First-principles data

When C12H8Ag2N4 [#15] is calculated with r2SCAN+rVV10, the electron m* (∥ b) is 0.92 m_e, the m_e* (⊥ bc) is 8.3 m_e and the electron effective mass along c is 17 m_e. When Ca3Pd3Ga2 [#63] is calculated with r²SCAN, the formation enthalpy is -0.7 eV/atom. When Sr2SnRuO6 [#225] is calculated with r²SCAN, the modulus of the Ru atomic spin moment with SO coupling is 1.08 μ_B. We ran r²SCAN on NdPtSb [#186] and found that its average interband dielectric loss factor ε″ over the 800–2500 nm band is 19. When Ag3ZnGa7 [#12] is calculated with r²SCAN, the formation enthalpy is 0.1 eV/atom. When Li3CaCuN2 [Imma] is calculated with r²SCAN, the atomic volume is 13 Å^3/atom. We ran r²SCAN on NaMg2TcN4 [#31] and found that its distance to the convex hull is 0.0 meV per atom, its atomisation energy per atom is 4.38 eV/atom and its density is 3.46 g/cm³. We ran r²SCAN on ZnSnAsP [#24] and found that its distance to the convex hull is 5 meV per atom, its atomisation energy per atom is 3.01 eV/atom, its density is 5.04 g/cm³ and its spin-orbit-corrected formation energy per atom is -0.261 eV/atom. When NaCaScCl6 [P-31c] is calculated with r2SCAN+rVV10, the linear pressure coefficient of E_g is -42.0 meV/GPa, the theoretical bandgap volume deformation potential α_V is 1.03 eV, the theoretical logarithmic volume derivative of the minimum direct bandgap is 0.30 eV and the bulk modulus under hydrostatic loading is 24.4 GPa. When Ba3SmRu2O9 [P63/mmc] is calculated with HSE (remark: 4f levels left out), the theoretical bandgap is 1.5 eV. We ran r²SCAN on La2MgNi [#123] and found that its formation enthalpy is -0.1 eV/atom. We ran r²SCAN on melilite-type Na2ZnV2O7 and found that its average QTAIM charge of Na is 0.91 e, its average QTAIM charge of Zn is 1.39 e, its average QTAIM charge of V is 2.24 e and its average QTAIM charge of O is -1.10 e.